Computed values

## LuPdSn in P-62m
r2SCAN meta-GGA results
N(E_F) divided by the mean N(E) on the fuller side: 0.76
average density of states on the fuller side: 0.47 per eV per atom

## RbPb3 in P6_3/mmc
r2SCAN meta-GGA results
N(E_F) divided by the mean N(E) on the fuller side: 0.86
average density of states on the fuller side: 0.49 per eV per atom

## C14 LaOs2
r2SCAN meta-GGA results
N(E_F) divided by the mean N(E) on the fuller side: 0.89
average density of states on the fuller side: 1.07 per eV per atom

## L12 NaPb3
r2SCAN meta-GGA results
N(E_F) divided by the mean N(E) on the fuller side: 1.29
average density of states on the fuller side: 0.48 per eV per atom

## SrPb3 in R-3m
r2SCAN meta-GGA results
N(E_F) divided by the mean N(E) on the fuller side: 0.83
average density of states on the fuller side: 0.53 per eV per atom

## LiMg2Pt in Fm-3m
r2SCAN meta-GGA results
N(E_F) divided by the mean N(E) on the fuller side: 1.14
average density of states on the fuller side: 0.31 per eV per atom

## L12 LaPb3 in Pm-3m
r2SCAN meta-GGA results
N(E_F) divided by the mean N(E) on the fuller side: 1.07
average density of states on the fuller side: 0.69 per eV per atom